First-principles data

a Ge dangling bond (backed by three Ge) near the interface of HfO2 on Ge(001), 0.7 Å into the Ge from interface 2, the lower (001) face of Ge against HfO2, total charge 0, reaction: Ge-H + H′2 → Ge-H′ + HH′ by r²SCAN (remark: one path at one site in one model; an end point may not be fully relaxed; the path dips below its start; not checked against measurements) => initial-state energy relative to the isolated neutral passivated site and gas-phase H2 0.03 eV
N3≡Ga• dangling bond near the HfO2/GaN(0001) interface, 0.7 Å into the GaN from interface 1, the Ga face, (0001), of GaN against HfO2, total charge 0, reaction: Ga-H + H′2 → Ga-H′ + HH′ by RPBE (remark: one path at one site in one model; not checked against measurements) => initial-state energy relative to the isolated neutral passivated site and gas-phase H2 0.89 eV, energy of the transition state with respect to a lone neutral passivated site and a free H2 molecule 2.39 eV, energy of the final state with respect to the neutral passivated site alone and a free H2 molecule 0.89 eV